Computed values

crystal; case; method; remark; result
a 4-layer stack of WS2 in AbA BcB AbA BaB stacking; sites lettered from the bottom, anions in capitals; r2SCAN+rVV10; not checked against measurements; computed band gap Eg 1.29 eV
a (110) superlattice of rutile TiO2 and HfO2; 1 and 1 cation planes in turn, stress-free, space group Pm; HSE06 on r2SCAN+rVV10 geometries; not checked against measurements; computed band gap Eg 4.00 eV
scandium-doped wurtzite AlN (41.7% of cation sites); (0001) film at +3% biaxial strain, one quasi-random Al28Sc20N48 cell, lowest unconstrained path found for polarization reversal in 48 formula units; HSE06 on r2SCAN+rVV10 geometries; -; computed band gap Eg (at the transition state) 2.80 eV
polar orthorhombic (Pca21) HfO2 with Pr on 6.25% of the cation sites and compensating vacancies on 1.56% of the O sites; stress-free, one quasi-random Hf30Pr2O63 cell; LDA; "not checked against measurements; 4f levels left out"; computed band gap Eg (counting any defect levels) 3.40 eV
polar orthorhombic Hf0.5Zr0.5O2 (space group 29) with cation-site La at 6.25% and compensating O vacancies on 1.56% of the O sublattice; (111) film at +1% biaxial strain, one quasi-random Hf15Zr15La2O63 cell, uniform polarization reversal through the tetragonal structure; HSE06 on r2SCAN+rVV10 geometries; the tetragonal structure is no minimum here, so the path may pass by others; computed band gap Eg (at the transition state) 4.91 eV
GaN with 16.7% cation-site Y doping in the layered-hexagonal (h-BN-type) phase, layers held planar; clamped to the wurtzite phase's (0001) plane at +3% biaxial strain, one quasi-random Ga40Y8N48 cell; r2SCAN; the same calculation in HSE06 missed its lab check; computed band gap Eg (counting any defect levels) 1.66 eV
Lu-doped monoclinic ZrO2 (P21/c) with Lu on 6.25% of cation sites and charge-compensating vacancies on 1.56% of O sites; clamped to the polar phase's (001) plane at +2% biaxial strain, in its own lowest orientation, one quasi-random Zr30Lu2O63 cell; r2SCAN+rVV10; not checked against measurements; computed band gap Eg (counting any defect levels) 3.89 eV
Er-doped monoclinic ZrO2 (P21/c) with Er on 6.25% of cation sites and charge-compensating vacancies on 1.56% of O sites; clamped to the polar phase's (001) plane at 0% biaxial strain, in its own lowest orientation, one quasi-random Zr30Er2O63 cell; HSE06 on r2SCAN+rVV10 geometries; "not checked against measurements; 4f levels left out"; computed band gap Eg (counting any defect levels) 5.15 eV
polar Pca2₁ phase of ZrO2 with 12.5 cat.% Te; stress-free, one quasi-random Zr28Te4O64 cell, uniform polarization reversal with the polar and spacer layers swapping roles; HSE06 on r2SCAN+rVV10 geometries; -; computed band gap Eg (at the transition state) 4.03 eV
wurtzite AlN with Lu on 8.33% of the cation sites; (0001) film at +3% biaxial strain, one quasi-random Al44Lu4N48 cell; r2SCAN+rVV10; the same calculation in HSE06 missed its lab check; computed band gap Eg (counting any defect levels) 3.92 eV
Er-doped monoclinic HfO2 (P21/c) with Er on 6.25% of cation sites and charge-compensating vacancies on 1.56% of O sites; stress-free, one quasi-random Hf30Er2O63 cell; PBEsol; "not checked against measurements; 4f levels left out"; computed band gap Eg (counting any defect levels) 3.76 eV
wurtzite Zn0.67Mg0.33O with Zr on 4.17% of the cation sites and compensating vacancies on 4.17% of the cation sites; stress-free, one quasi-random Zn28Mg16Zr2O48 cell; LDA; the same calculation in HSE06 missed its lab check; computed band gap Eg (counting any defect levels) 1.68 eV
180° wall between polar domains on the (10-10) plane of wurtzite MgSe; the zigzag inversion boundary IDB*; HSE06 on r2SCAN+rVV10 geometries; "not checked against measurements; small changes of the gap are unreliable"; "computed band gap Eg (of a single domain, on the supercell's k-mesh) 3.62 eV; computed band gap Eg (with the walls, on the supercell's k-mesh) 3.58 eV; VBM shift relative to a single domain 0.06 eV; ΔEc relative to a single domain 0.02 eV"
180° wall between polar domains on the (21-30) plane of wurtzite CuBr; an IDB* with a kink every 2½ cells, whose step moves those kinks, at +3% biaxial strain across the polar axis; HSE06 on r2SCAN+rVV10 geometries; "not checked against measurements; small changes of the gap are unreliable"; "computed band gap Eg (of a single domain, on the supercell's k-mesh) 2.17 eV; computed band gap Eg (with the walls, on the supercell's k-mesh) 2.16 eV; VBM shift relative to a single domain -0.04 eV; ΔEc relative to a single domain -0.05 eV"
gallium-doped wurtzite Al0.75Sc0.25N (16.7% of cation sites); (0001) film at -1% biaxial strain, one quasi-random Al28Sc12Ga8N48 cell, lowest unconstrained path found for polarization reversal in 48 formula units; HSE06 on r2SCAN+rVV10 geometries; -; computed band gap Eg (at the transition state) 4.20 eV
perovskite SrTiO3 with 1 Zn and 2 Nb both substituting for Ti per 4 formula units; lowest arrangement found, stress-free, space group P1; HSE06 on r2SCAN+rVV10 geometries; not checked against measurements; computed band gap Eg 3.12 eV
bulk BaTiO3 with the polar tetragonal P4mm structure; at -0.6% biaxial strain in its (001) plane; HSE06 on r2SCAN+rVV10 geometries; not checked against measurements; computed band gap Eg 3.35 eV
4-layer stack of BN in Ab Bc Ca Ac stacking; sites lettered from the bottom, anions in capitals; optB86b-vdW; not checked against measurements; computed band gap Eg 4.02 eV
wurtzite Zn0.67Mg0.33O with Sc on 4.17% of the cation sites and compensating vacancies on 2.08% of the cation sites; stress-free, one quasi-random Zn29Mg16Sc2O48 cell; HSE06; this method missed its lab check; computed band gap Eg (counting any defect levels) 3.00 eV
anatase TiO2 with 2 Te for Ti in 8 formula units; one quasi-random cell, stress-free, space group P-1; HSE06 on r2SCAN+rVV10 geometries; not checked against measurements; computed band gap Eg 3.50 eV
antipolar orthorhombic (Pbca) ZrO2 co-doped with 6.25 cat.% La and 6.25 cat.% Ta; stress-free, one quasi-random Zr28La2Ta2O64 cell; PBEsol; not checked against measurements; computed band gap Eg (counting any defect levels) 3.50 eV
monolayer In2Se3 with the α-In2Se3-type structure; relaxed from a polar start, fourfold metal below and sixfold above; LDA; "not checked against measurements; another form is lower than the polar one"; computed band gap Eg 0.75 eV
tetragonal (P42/nmc) ZrO2 with Y on 6.25% of the cation sites and compensating vacancies on 1.56% of the O sites; clamped to the polar phase's (001) plane at +1% biaxial strain, in its own lowest orientation, one quasi-random Zr30Y2O63 cell; HSE06 on r2SCAN+rVV10 geometries; not checked against measurements; computed band gap Eg (counting any defect levels) 5.52 eV
polar orthorhombic (Pca21) HfO2 with Ba on 6.25% of the cation sites and compensating vacancies on 3.12% of the O sites; (001) film at 0% biaxial strain, one quasi-random Hf30Ba2O62 cell; r2SCAN; not checked against measurements; computed band gap Eg (counting any defect levels) 4.41 eV
Bi-doped tetragonal (P42/nmc) ZrO2 with Bi on 18.8% of cation sites and compensating vacancies on 4.69% of O sites; stress-free, one quasi-random Zr26Bi6O61 cell; r2SCAN; "not checked against measurements; the tetragonal cell has distorted in this method"; computed band gap Eg (counting any defect levels) 3.39 eV
antipolar Pbca phase of HfO2; clamped to the polar phase's (101) plane at +1% biaxial strain, in its own lowest orientation; r2SCAN; not checked against measurements; computed band gap Eg 4.82 eV
Si-doped rutile TiO2 (1 Si replacing Ti in 8 formula units); (001) film at 0% biaxial strain, space group C2/m; DD-PBE0 on r2SCAN+rVV10 geometries; not checked against measurements; computed band gap Eg 3.14 eV
magnesium- and titanium-codoped wurtzite Al0.67Sc0.33N, with 8.33% and 8.33% of cation sites occupied, respectively; stress-free, one quasi-random Al24Sc16Ti4Mg4N48 cell; PBEsol; the same calculation in HSE06 missed its lab check; computed band gap Eg (counting any defect levels) 1.89 eV
stack of 3 H-MoTe2 monolayers arranged as AbA BaB AbA; sites lettered from the bottom, anions in capitals; rev-vdW-DF2; not checked against measurements; computed band gap Eg 0.85 eV
BaTiO3 perovskite with 2 Ga on Ti sites and 1 oxygen vacancy per 8 f.u.; lowest arrangement found, stress-free, space group P4mm; DD-PBE0 on r2SCAN+rVV10 geometries; not checked against measurements; computed band gap Eg 3.77 eV
180° wall between polar domains on the (11-20) plane of wurtzite InN; the armchair inversion boundary, at -4% biaxial strain across the polar axis; HSE06 on r2SCAN+rVV10 geometries; "not checked against measurements; small changes of the gap are unreliable"; "computed band gap Eg (of a single domain, on the supercell's k-mesh) 0.66 eV; computed band gap Eg (with the walls, on the supercell's k-mesh) 0.75 eV; VBM shift relative to a single domain 0.00 eV; ΔEc relative to a single domain 0.08 eV"
polar orthorhombic (Pca21) ZrO2 with Y on 6.25% of the cation sites and Nb on 6.25% of the cation sites; stress-free, one quasi-random Zr28Y2Nb2O64 cell; PBEsol; not checked against measurements; computed band gap Eg (counting any defect levels) 3.16 eV